First-principles data

crystal; symmetry; case; theory; remark; result
monoclinic Ta2O5 (tantala); No. 12; -; PBEsol; -; hole effective mass (harmonic mean over directions) 1.252 m₀
tetragonal BeZn4S3Se2; No. 119; -; r2SCAN; -; hole effective mass (harmonic mean over directions) 0.417 m₀
tetragonal CClN; No. 107; under an applied pressure of 1.5 GPa; rVV10; -; hole effective mass (harmonic mean over directions) 1.323 m₀
orthorhombic Na2AgP; No. 63; -; r2SCAN; -; hole effective mass (harmonic mean over directions) 0.593 m₀
orthorhombic BaLa2O4; No. 63; uniaxial [100] strain of -0.75%; vdW-DF-C09; -; hole effective mass (harmonic mean over directions) 1.721 m₀
AgCN; R3m; -1% biaxial strain in the (11-20) plane; LDA; doubtful: it relaxed to a cell whose proportions differ from the given one's by over 8%; "hole effective mass (harmonic mean over directions) 1.140 m₀; energy difference ΔE with respect to the unstrained lattice 3.071 meV per atom; mean biaxial stress (tension positive) -3.022 GPa"
Bi6S2Se2Te5; C2/m; -; r2SCAN+D3(BJ); -; hole effective mass (harmonic mean over directions) 0.238 m₀
alpha-tungsten hexachloride; -; shear strain of +4.5% between the [1-100] and [11-20] directions; rev-vdW-DF2; doubtful; hole effective mass (harmonic mean over directions) 3.019 m₀
Cd5HgS3Te3; Cm; +0.8% biaxial strain in the (001) plane; r2SCAN; -; "hole effective mass (harmonic mean over directions) 0.250 m₀; energy difference ΔE with respect to the unstrained lattice 0.607 meV per atom; mean biaxial stress (tension positive) 0.483 GPa"
LaFCl2; R3m; at 2 GPa; rev-vdW-DF2; -; hole effective mass (harmonic mean over directions) 0.943 m₀
cubic SiC2N4; No. 224; biaxial ε∥ = +3%, (001) plane; WC; doubtful; hole effective mass (harmonic mean over directions) 0.862 m₀
zinc-blende beryllium sulphide; No. 216; ε_biax = +1.5% in the (111) plane, all other strains zero; mBJ; -; hole effective mass (harmonic mean over directions) 0.580 m₀
rhombohedral Na2SrBe2F8; No. 166; shear strain of +3.6% between the [11-20] and [1-100] directions; HSE06; doubtful; hole effective mass (harmonic mean over directions) 5.032 m₀
orthorhombic Fr4CuBr3; No. 65; -; PBEsol; -; "hole effective mass (harmonic mean over directions) 1.406 m₀; Voigt–Reuss–Hill shear modulus 4.92 GPa; Young's modulus (Voigt–Reuss–Hill average) 12.83 GPa; median optical excitation energy 6.778 eV; Poisson's ratio (Hill) 0.302"
triclinic WSBr4 (tungsten thiotetrabromide); No. 2; under an applied pressure of 1 GPa; LDA; doubtful; hole effective mass (harmonic mean over directions) 1.722 m₀
rhombohedral RbK4AuAs2; No. 166; -; r2SCAN; doubtful; hole effective mass (harmonic mean over directions) 0.932 m₀